Within PBEsol on r2SCAN geometries, Bi on Nb's site in Nb2N (space group P-31m) (remark: not checked against measurements) is found to have a solution energy (against bulk Bi and bulk Nb) of 4.69 eV.

Within optB86b-vdW on r2SCAN geometries, an Au interstitial defect (Au_i) in tetragonal Ti2CN (space group I41/amd) (chemically ordered alloy) (remark: not checked against measurements; it pushes an atom of C off its site) is found to have a solution energy (against bulk Au) of 10.10 eV.

Within PBEsol on r2SCAN geometries, substitutional Ag on the Si site (Ag_Si) in orthorhombic Ni2Si (dinickel silicide) (space group Pnma) (chemical potentials bounded by the elemental phases or spontaneous vacancy formation, competing compounds not considered) (remark: not checked against measurements) is found to have a solution energy (Ni-rich, Ag from bulk Ag) of 0.72 eV and a solution energy (Si-rich, Ag from bulk Ag) of 2.59 eV.

One NO molecule in low-density non-crystalline SiO2 (min.-energy site, 1 cell, d(center–nearest atom) = 3.03 Å in pristine glass, min. contact d(N···O) = 2.90 Å) was studied in PBE0-D3(BJ) on r2SCAN+rVV10 geometries (remark: not checked against measurements; the glass is a bond-switching model; the search can miss sites where the gas takes an electron or reacts), where its solution energy (from the free gas, negative if bound) equals -0.25 eV.

Substitutional Y on the Pd site (Y_Pd) in hexagonal Pd2Si (palladium silicide) (space group P-62m) (most stable of the symmetry-inequivalent sites, chemical-potential limits from the pure elements or the onset of spontaneous vacancies, other compounds neglected) was studied in optB86b-vdW on r2SCAN geometries (remark: not checked against measurements), where its solution energy (Pd-rich, Y from bulk Y) equals -0.64 eV and its solution energy (Si-rich, Y from bulk Y) equals -1.65 eV.

Ca interstitial in a-Ga2O3 (charge state +2, EF at midgap, averaged over the lowest-energy site of each cell) was studied in r2SCAN (remark: not checked against measurements; a learned potential made the glass), where its solution energy (against bulk Ca) equals -5.83 eV and its solution energy (against a free Ca atom) equals -7.94 eV.

One H2 molecule in MgAl2O4 in non-crystalline form (min.-energy site, 1 cell, d(center–nearest atom) = 2.46 Å in pristine glass, min. contact d(H···O) = 2.40 Å) was studied in rev-vdW-DF2 on r2SCAN+rVV10 geometries (remark: not checked against measurements; a learned potential made the glass), where its solution energy (from the free gas, negative if bound) equals 0.28 eV.

Within RPBE on rescaled r2SCAN geometries, a N interstitial defect (N_i) in hexagonal MoP (molybdenum phosphide) (space group P-6m2) (favoured position for N, neighbours 1 P and 3 Mo, strong P relaxation off the ideal lattice, N supplied by N2 gas) (remark: not checked against measurements) is found to have a solution energy (without zero-point energy) of 2.87 eV and a solution energy (with zero-point energy from r2SCAN) of 2.93 eV.

Within PBEsol on r2SCAN geometries, an extra Nb atom in amorphous Ti35Al15N50 (relaxed from the largest voids, mean over sites) (remark: not checked against measurements; a learned potential made the glass; an estimate, as the glass settled further at some sites) is found to have a solution energy (against bulk Nb) of -0.19 eV.

Ni on N's site in Ta4N5 (space group I4/m) (the lowest of the inequivalent sites, rich limits set by the pure elements or spontaneous vacancies, ignoring other compounds) was studied in optB86b-vdW on r2SCAN geometries (remark: not checked against measurements), where its solution energy (Ta-rich, Ni from bulk Ni) equals 0.85 eV and its solution energy (N-rich, Ni from bulk Ni) equals 2.89 eV.

Within PBEsol on r2SCAN geometries, substitutional Ga on the Al site (Ga_Al) in cubic AlOs (space group Pm-3m) (chemical potentials bounded by the elemental phases or spontaneous vacancy formation, competing compounds not considered) (remark: not checked against measurements) is found to have a solution energy (Os-rich, Ga from bulk Ga) of 0.13 eV and a solution energy (Al-rich, Ga from bulk Ga) of 0.84 eV.

Within r2SCAN, substitutional Cd on the Co site (Cd_Co) in cubic CoSi2 (cobalt disilicide) (space group Fm-3m) (remark: not checked against measurements) is found to have a solution energy (against bulk Cd and bulk Co) of 3.84 eV.

Within r2SCAN+rVV10 on rescaled r2SCAN geometries, an I interstitial defect (I_i) in orthorhombic RhSi (rhodium silicide) (space group Pnma) (lowest-energy site, I referenced to HI with H2 as by-product) (remark: not checked against measurements; the lowest interstitial has a host atom off its site, which may take a high barrier to reach; the small cell strains the interstitial, raising its energy) is found to have a solution energy (without zero-point energy) of 5.88 eV and a solution energy (with zero-point energy from r2SCAN) of 5.90 eV.

Substitutional Pt on the Ta site (Pt_Ta) in hexagonal TaN (tantalum nitride) (space group P-6m2) was studied in RPBE on r2SCAN geometries (remark: not checked against measurements), where its solution energy (against bulk Pt and bulk Ta) equals 4.39 eV.

Fe on C's site in WC (space group P-6m2) (rich limits set by the pure elements or spontaneous vacancies, ignoring other compounds) was studied in r2SCAN (remark: not checked against measurements), where its solution energy (W-rich, Fe from bulk Fe) equals 6.34 eV and its solution energy (C-rich, Fe from bulk Fe) equals 6.80 eV.

Substitutional Be on the Ti site (Be_Ti) in hexagonal TiB2 (titanium diboride) (space group P6/mmm) was studied in RPBE on r2SCAN geometries (remark: not checked against measurements; may not be converged with the cell's size), where its solution energy (against bulk Be and bulk Ti) equals 4.10 eV.

Within r2SCAN+rVV10 on rescaled r2SCAN geometries, Cl trapped at a vacancy of Zr in hexagonal ZrB2 (zirconium diboride) (space group P6/mmm) (4 B and 2 Zr around Cl, counting Zr vacancy formation relative to pure Zr, Cl supplied by HCl with loss of H2) (remark: not checked against measurements) is found to have a solution energy (without zero-point energy) of 9.92 eV and a solution energy (with zero-point energy from r2SCAN) of 9.92 eV.

A He interstitial defect (He_i) in cubic NiAl (nickel monoaluminide) (space group Pm-3m) (minimum-energy configuration, He dissolved from the elemental gas) was studied in PBEsol on rescaled r2SCAN geometries (remark: not checked against measurements), where its solution energy (without zero-point energy) equals 4.66 eV and its solution energy (with zero-point energy from r2SCAN) equals 4.74 eV.

Within PBEsol on r2SCAN geometries, substitutional Ni on the Ti site (Ni_Ti) in cubic TiRu (space group Pm-3m) (chemical potentials bounded by the elemental phases or spontaneous vacancy formation, competing compounds not considered) (remark: not checked against measurements) is found to have a solution energy (Ru-rich, Ni from bulk Ni) of 0.70 eV and a solution energy (Ti-rich, Ni from bulk Ni) of 2.21 eV.

One Ar atom in GeSe in non-crystalline form (min.-energy site, 1 cell, d(center–nearest atom) = 2.74 Å in pristine glass, min. contact d(Ar···Se) = 3.34 Å) was studied in r2SCAN on r2SCAN+rVV10 geometries (remark: not checked against measurements; a learned potential made the glass), where its solution energy (from the free gas, negative if bound) equals 0.41 eV.

Within RPBE on rescaled r2SCAN geometries, Cl trapped at a vacancy of Co in cubic CoSi (cobalt monosilicide) (space group P213) (5 Si and 2 Co around the Cl atom, energy to form the vacancy counted, Cl2 gas as the Cl source, removed Co placed in a pure Co reservoir) (remark: not checked against measurements) is found to have a solution energy (without zero-point energy) of 6.31 eV and a solution energy (with zero-point energy from r2SCAN) of 6.34 eV.

Within optB86b-vdW on r2SCAN geometries, a Ga interstitial defect (Ga_i) in orthorhombic TiSi2 (titanium disilicide) (space group Cmcm) (remark: not checked against measurements; it pushes an atom of Si off its site) is found to have a solution energy (against bulk Ga) of 4.24 eV.

A S interstitial defect (S_i) in hexagonal Co (cobalt) (space group P63/mmc) (ferromagnetic, energetically preferred site, S with 7 Co neighbors, S referenced to gas-phase S2) was studied in RPBE (remark: not checked against measurements), where its solution energy (without zero-point energy) equals 2.00 eV and its solution energy (with zero-point energy) equals 2.05 eV.

Substitutional Fe on the C site (Fe_C) in hexagonal Ti3SiC2 (titanium silicon carbide) (space group P63/mmc) was studied in optB86b-vdW on r2SCAN geometries (remark: not checked against measurements), where its solution energy (against bulk Fe and diamond) equals 4.76 eV.